Al4AsSb3 [Cm] (+0.75% biaxial strain in the (010) plane) was studied in PBE0, where its theoretical energy gap equals 2.1 eV.